CsInSb4 in C2
functional: r2SCAN+rVV10
energy of formation: -0.3 eV/atom

aluminum rhodium oxide (AlRhO3) in R-3, rhombohedral
functional: r²SCAN
energy of formation: -2.0 eV/atom

K2PdPt3S6 in R-3m
functional: optB86b-vdW
energy of formation: -0.7 eV/atom

SbSe2Tl in C2/c, monoclinic
functional: r2SCAN+rVV10
energy of formation: -0.4 eV/atom

C5Ga2Mg2N10 in P-1, triclinic
functional: r2SCANh
energy of formation: -0.3 eV/atom

intermetallic Ti2WRe in Fm-3m, cubic
functional: PBEsol
energy of formation: -0.1 eV/atom

C7H10BN3 in Cc, monoclinic
functional: r2SCAN+D4
energy of formation: 0.0 eV/atom

tin antimonide (Sn4Sb) in P-3m1, trigonal
functional: r²SCAN
energy of formation: 0.0 eV/atom

Ca2PtInGaAs3 in P-6m2
functional: r2SCAN+rVV10
energy of formation: -0.9 eV/atom

GaCrSe2 in R-3m
functional: r²SCAN
energy of formation: -0.6 eV/atom

HfPo2Te3 in Cmcm, orthorhombic
functional: vdW-DF3-opt2
energy of formation: -0.4 eV/atom

SrCdTaN3 in Cc
functional: HSE06
energy of formation: -0.8 eV/atom

GeHf3O8 in I-42m, tetragonal
functional: r²SCAN
energy of formation: -3.3 eV/atom

CaIn2S4 in Fd-3m
functional: HSEsol
energy of formation: -1.1 eV/atom

intermetallic Rh2Zn in R-3m, rhombohedral
functional: rev-vdW-DF2
energy of formation: -0.1 eV/atom

LaGa2AlN4 in P3121
functional: r²SCAN
energy of formation: -1.0 eV/atom